First-principles data

DFT-PBE gives a neutral vacant oxygen site (Va_O) (site 2 of 4) in monoclinic ordered Hf₀.₅Zr₀.₅O₂ (Pc) (pure-element reservoirs, 24-atom supercell) (remark: doubtful: it includes the strain energy of another functional's geometry) an energy of formation of 6.05 eV. MACE-MPA-0 (machine-learned potential) predicts that orthorhombic In₂GaAsSb₂ (Imm2) has a frequency of the lowest Γ-point optical mode (negative values denote imaginary frequencies) of 47.36 cm⁻¹. WC gives the tetragonal HfVO₄ (100) surface (P4̄2₁m) (d_slab = 7.0 Å) a workfunction of 4.72 eV. revPBE predicts that the (110) surface of Ta4SeS (P4mm) (9.4 Å film) has a density of states within about 0.2 eV of the Fermi energy of 0.526 states/eV per atom. DFT-PBEsol gives the trigonal Mg₃SSe₂ (101̄0) surface (P3̄m1) (d_slab = 6.6 Å) a surface energy γ of 1.05 J/m². DFT-PBE predicts that the cubic Ru₂FePb (110) surface (Fm3̄m) (d_slab = 11.0 Å) has a theoretical band gap of 0.00 eV. DFT-PBEsol gives cubic SrF₂ a highest phonon frequency at q = 0 for the cell used in the calculation of 350.7 cm⁻¹. When GaP (F-43m) is measured, the surface energy is 2 J/m² (single crystal, (111) face, indentation bend fracture). PBEsol+D3(BJ) gives the wurtzite GaP (112̄0) surface (P6₃mc) (d_slab = 7.8 Å) a surface energy γ of 1.04 J/m². PET-OMAD-S (machine-learned potential) gives an antimony-on-silicon substitution (Sb_Si) (6-fold site) in trigonal NbReSi (P31m) (substituted fraction x = 1/9) a substitutional energy of 2.84 eV. PET-OMAD-S (machine-learned potential) predicts that orthorhombic HfTa₃ (Cmmm) has a cell volume per atom of 18.4 Å^3/atom. PBE+D3(BJ) gives trigonal In₉Al₂GaSe₁₂ (P31m) a harmonic mean of the directional hole effective masses of 0.186 m₀ and a ΔH_mix relative to In₃GaSe₄ (P3m1) and In₃AlSe₄ (P3m1) of -1.595 meV/atom. GFN1-xTB (tight binding) gives an arsenic-on-selenium substitution (As_Se) (site 5 of 7) in trigonal ordered Ti₀.₂₅Zr₀.₇₅S₀.₂₅Se₁.₇₅ (P3m1) (substituted fraction x = 1/21) a density of states within about 0.4 eV of the Fermi energy of 0.699 states/eV per atom. MACE-MPA-0 (machine-learned potential) predicts that the tetragonal GaPO₄ (100) surface (I4̄) (d_slab = 7.4 Å) has a surface energy γ of 0.87 J/m². When GaSe (phase not stated) is measured, the electron affinity is 3.35 eV. revPBE+D3(BJ) predicts that a sheet of GaSe (P-6m2) (2 layers) has an EA of 3.81 eV. DFT-PBE gives the (100) surface of Au3CuSn4 (C2/m) (16.5 Å film) a workfunction of 4.51 eV. In the lab, AlAs (F-43m) shows a band gap of 2.16 eV (approximate). vdW-DF-cx predicts that zinc-blende AlAs (F-43m) has a theoretical band gap of 1.55 eV.